{"formula": "ZrS3", "sg": "P2_1/m", "case": "(001) facet, terminated by 2 S, with Zr beneath, from the bulk band edges", "xc": "r2SCAN+rVV10", "ionization energy [eV]": 6.28}
{"formula": "BaMnBiF", "sg": "P4/nmm", "case": "(103) surface, ending in Ba over MnBiF, from the bulk band edges", "xc": "r2SCAN+rVV10", "ionization energy [eV]": 3.45}